Computed values

- β-Si$_3$N$_4$ (0001) with surface densities of 6.0 nm⁻² for OH and 6.0 nm⁻² for NH, N atom (in C11H24N3Zr; bonded to 2 C and Zr; N-C 1.45 Å, N-Zr 2.06 Å) of reacted ZrCp(NMe2)3 (turned into C11H24N3Zr (with H from the slab, on O)), areal coverage of 0.67 per square nanometer: PBEsol ΔSCF on r2SCAN+rVV10 geometries (remark: its lab check passed, but had no case like this; the surface is metastable, as it has a lower form; other products may be lower) N 1s binding energy (referenced to the vacuum level of the adsorbate-free surface, calibrated to one measured line) 403.02 eV, N 1s binding energy shift relative to the substrate peak 0.10 eV